Calculated properties

| Crystal | Space group | Case | Method | Remark | Result |
|---|---|---|---|---|---|
| an O vacancy near the interface of amorphous HfO2 on amorphous SiO2 (model 2) | - | 1.2 Å into the amorphous SiO2 from interface 1, total charge 0, reaction: Si-Si + HF → Si-F + H-Si | HISS | one path at one site in one model; an end point may not be fully relaxed; may include a change elsewhere in the stack; the reactants have a lower arrangement; not checked against measurements | E_a,fwd 1.78 eV |
| 3C-SiC | F-43m | interstitial Si, 3C polytype, charge +3, spin 1/2, about C3v symmetry, nucleus: C with 4 Si at 1.87 to 1.89 Å, 5.65 Å from the atom with the most spin, mean of 4 alike | DD-PBE0 on HSE06 geometries | the cell is far too small for this state | ¹³C Fermi contact term a 17.5 MHz; dipolar ¹³C hyperfine coupling constant T (A∥ = a_iso + 2T) 0.02 MHz; Voronoi spin population of the atom 0.003 electrons |
| amorphous multicomponent oxide with In, Ga and Zn cations in a mole ratio of 2:3:1 | - | O atom (bonded to 2 In and 1 Ga; to 2 In and 2 Ga without the defect; 2.13 Å from the defect) at an O vacancy holding one H (charge +1; as H on metal; the missing O was bonded to 1 In, 1 Ga and 2 Zn; nearest metals Zn at 1.9 Å, Zn at 2.0 Å, Ga at 2.1 Å, In at 2.4 Å and In at 3.3 Å) | LAK on r²SCAN geometries | such values missed their lab check; a learned potential made the glass; the sign means little, as η is near 1 | ¹⁷O quadrupolar coupling constant C_Q -3.64 MHz |
| Li-Nb codoped zincblende GaN with 4.17% and 4.17% of the cations replaced, respectively | - | zero pressure, one Ga₄₄Li₂Nb₂N₄₈ SQS | DFT (PBEsol) | not checked against measurements | energy relative to the wurtzite phase 41.6 meV per formula unit |